1. Pca2_1 HfO2 (101) slab in vacuum (8 cation layers), polar axis ∥ c, 1×2 cell (73 Å²), F⁻ added on the (+) face and O→F substitution on the (−) face, 1 each per cell: one-shot HSE06 on r2SCAN+rVV10 orbitals and geometries (remark: not checked against measurements; includes the effect of the field from its faces' net charge; the bare film is only metastable) E(modified film + released H2O) − E(bare film + consumed HF), per pair of charges added to the faces -4.724 eV
2. a free-standing (100) film of 6 cation layers cut from polar orthorhombic (Pca21) Hf0.5Zr0.5O2, polar axis c, Hf and Zr in alternate planes, with 2 HCl taken up on each face per 26 Å² cell: r2SCAN on r2SCAN+rVV10 geometries (remark: not checked against measurements; the bare film is only metastable) total-energy change on adsorption per HCl added to the pristine slab (negative if stabilizing) -1.288 eV
3. Pca2_1 ZrO2 (011) slab in vacuum (8 cation layers), polar axis along c, 4 H2O adsorbed on each surface and 1 H⁺ transferred from the positive to the negative surface per 38 Å² cell: r2SCAN+rVV10 (remark: not checked against measurements; the bare film is only metastable) E_ads(H2O) per cell vs. the bare slab (negative = favourable) -11.284 eV